DFT results

the gas-phase dissociative ionization e⁻ + GaCl(AsH3) → Ga(AsH3)⁺ + Cl + 2 e⁻; CCSD(T)//ωB97X-D3(BJ) (remark: not checked against measurements); thermochemical threshold energy at 0 K: 10.08 eV
the gas-phase ion-pair formation e⁻ + CH2(SiCl3)2 → SiCl3CHSiCl3⁺ (rearranged) + H⁻ + e⁻, parent molecule: bis(trichlorosilyl)methane; B2GP-PLYP-D3(BJ)//ωB97X-D3(BJ) (remark: not checked against measurements); thermochemical threshold energy at 0 K: 12.42 eV
reaction VO(OH)3(g) + e⁻ → V(OH)3⁺(g) + O(g) + 2e⁻; ωB97M-V//ωB97X-D3(BJ) (remark: not checked against measurements; unsure, as CCSD(T) disagrees); thermochemical threshold energy at 0 K: 13.41 eV
gas-phase dissociative ionization e⁻ + SiH3(vinyl) → SiH3 + C2H3⁺ + 2 e⁻; PBE0-D3(BJ)//ωB97X-D3(BJ) (remark: not checked against measurements); thermochemical threshold energy at 0 K: 12.64 eV
gas-phase dissociative ionization e⁻ + nBuSH → nBu + SH⁺ + 2 e⁻, parent molecule: 1-butanethiol; r²SCAN-D4//ωB97X-D3(BJ) (remark: not checked against measurements); thermochemical threshold energy at 0 K: 13.27 eV
gas-phase dissociative electron attachment e⁻ + BMe(NH2)2 → B(NH2)2⁻ + CH3; ωB97M-V//ωB97X-D3(BJ) (remark: not checked against measurements); thermochemical threshold energy at 0 K: 4.49 eV
the gas-phase ion-pair formation e⁻ + MgI → Mg⁺ + I⁻ + e⁻; PBE0-D3(BJ)//ωB97X-D3(BJ) (remark: not checked against measurements); thermochemical threshold energy at 0 K: 6.66 eV
the gas-phase dissociative ionization e⁻ + SnH(NMe2)2 → Sn(NMe2)2⁺ + H + 2 e⁻; r²SCAN-D4//ωB97X-D3(BJ) (remark: not checked against measurements); thermochemical threshold energy at 0 K: 8.19 eV
gas-phase dissociative electron attachment e⁻ + MoCpF2 → MoCpF + F⁻; ωB97M-V//ωB97X-D3(BJ) (remark: not checked against measurements; a ground state's spin is unsure); thermochemical threshold energy at 0 K: 1.48 eV
OsBr(g) + e⁻ → Os(g) + Br⁻(g); CCSD(T)//ωB97X-D3(BJ) (remark: not checked against measurements; includes a large, rough spin-orbit shift); thermochemical threshold energy at 0 K: -0.42 eV
dissociative electron attachment to gas-phase OAc producing CO2⁻ and CH3, parent molecule: the neutral radical of the acetato ligand; ωB97M-V//ωB97X-D3(BJ) (remark: not checked against measurements); thermochemical threshold energy at 0 K: -0.09 eV
gas-phase dissociative ionization e⁻ + CuH(hfac) → CuH⁺ + hfac + 2 e⁻, hfac: hexafluoroacetylacetonato; PBE0-D3(BJ)//ωB97X-D3(BJ) (remark: not checked against measurements); thermochemical threshold energy at 0 K: 12.21 eV
the gas-phase dissociative ionization e⁻ + Rh(PH3) → Rh + PH3⁺ + 2 e⁻; r²SCAN-D4//ωB97X-D3(BJ) (remark: not checked against measurements; a ground state's spin is unsure; an atom's spin-orbit lowering may be too small); thermochemical threshold energy at 0 K: 11.57 eV
the gas-phase dissociative electron attachment e⁻ + RuBr(CO)4 → RuBr(CO)3⁻ + CO; ωB97M-V//ωB97X-D3(BJ) (remark: not checked against measurements); thermochemical threshold energy at 0 K: -1.67 eV
gas-phase DEA reaction BCl2(OSiH3) + e⁻ → BCl(OSiH3) + Cl⁻; B2GP-PLYP-D3(BJ)//ωB97X-D3(BJ) (remark: not checked against measurements); thermochemical threshold energy at 0 K: 1.54 eV
formation of the WO2⁺/I⁻ ion pair in electron collisions with free WO2I molecules; PBE0-D3(BJ)//ωB97X-D3(BJ) (remark: not checked against measurements); thermochemical threshold energy at 0 K: 9.28 eV
formation of the Ga(NH2)⁺/Cl⁻ ion pair in electron collisions with free GaCl(NH2) molecules; CCSD(T)//ωB97X-D3(BJ) (remark: not checked against measurements); thermochemical threshold energy at 0 K: 7.45 eV
gas-phase dissociative ionization e⁻ + MoO2Cl(OtBu) → MoOCl(OtBu)⁺ + O + 2 e⁻; PBE0-D3(BJ)//ωB97X-D3(BJ) (remark: not checked against measurements); thermochemical threshold energy at 0 K: 14.01 eV
gas-phase dissociative electron attachment e⁻ + AlMe3(PMe3) → AlMe2(PMe3) + CH3⁻; ωB97M-V//ωB97X-D3(BJ) (remark: not checked against measurements); thermochemical threshold energy at 0 K: 3.64 eV
gas-phase DEA reaction MoH2F2 + e⁻ → MoH2F + F⁻; ωB97M-V//ωB97X-D3(BJ) (remark: not checked against measurements; a ground state's spin is unsure); thermochemical threshold energy at 0 K: 2.03 eV
gas-phase dissociative ionization e⁻ + MoCpH(CO)2 → MoH(CO)2⁺ + Cp + 2 e⁻; ωB97M-V//ωB97X-D3(BJ) (remark: not checked against measurements; a ground state's spin is unsure); thermochemical threshold energy at 0 K: 11.63 eV
gas-phase ion-pair formation e⁻ + n-C4F9 → C2F5⁻ + C2F4⁺ + e⁻, parent molecule: nonafluorobutyl radical; PBE0-D3(BJ)//ωB97X-D3(BJ) (remark: not checked against measurements); thermochemical threshold energy at 0 K: 9.54 eV
the gas-phase ion-pair formation e⁻ + GeH2(CF3) → GeH(CF3)⁺ + H⁻ + e⁻; PBE0-D3(BJ)//ωB97X-D3(BJ) (remark: not checked against measurements); thermochemical threshold energy at 0 K: 11.02 eV
gas-phase dissociative electron attachment e⁻ + Al(OMe)3 → Al(OMe)2 + OCH3⁻; ωB97M-V//ωB97X-D3(BJ) (remark: not checked against measurements); thermochemical threshold energy at 0 K: 3.47 eV
gas-phase dissociative ionization e⁻ + InEt(hmds) → In(hmds)⁺ + C2H5 + 2 e⁻, hmds: bis(trimethylsilyl)amido; PBE0-D3(BJ)//ωB97X-D3(BJ) (remark: not checked against measurements); thermochemical threshold energy at 0 K: 7.94 eV
gas-phase dissociative ionization e⁻ + (SiMe2OMe)2O → CH3OSi(CH3)2OSi(CH3)2OCH2 + H⁺ + 2 e⁻, parent molecule: 1,3-dimethoxytetramethyldisiloxane; r²SCAN-D4//ωB97X-D3(BJ) (remark: not checked against measurements); thermochemical threshold energy at 0 K: 17.46 eV
dissociative electron attachment to gas-phase ScCl3(AsH3) producing ScCl3⁻ and AsH3; B2GP-PLYP-D3(BJ)//ωB97X-D3(BJ) (remark: not checked against measurements); thermochemical threshold energy at 0 K: -0.85 eV
CFBrI⁻ formation by electron attachment to gas-phase CFBr2I with loss of a neutral bromine atom; ωB97M-V//ωB97X-D3(BJ) (remark: not checked against measurements); thermochemical threshold energy at 0 K: 0.04 eV
gas-phase dissociative ionization e⁻ + BMe2Br → BMe2⁺ + Br + 2 e⁻; ωB97M-V//ωB97X-D3(BJ) (remark: not checked against measurements); thermochemical threshold energy at 0 K: 10.42 eV
gas-phase dissociative electron attachment e⁻ + CH2(SiMe3)2 → (CH3)2SiCH2Si(CH3)3 + CH3⁻, parent molecule: bis(trimethylsilyl)methane; ωB97M-V//ωB97X-D3(BJ) (remark: not checked against measurements); thermochemical threshold energy at 0 K: 3.96 eV
gas-phase dissociative electron attachment e⁻ + InMe2(OMe) → InMe2⁻ + OCH3; PBE0-D3(BJ)//ωB97X-D3(BJ) (remark: not checked against measurements); thermochemical threshold energy at 0 K: 2.01 eV
gas-phase dissociative ionization e⁻ + BEtCl → BEt⁺ (rearranged) + Cl + 2 e⁻; CCSD(T)//ωB97X-D3(BJ) (remark: not checked against measurements); thermochemical threshold energy at 0 K: 12.62 eV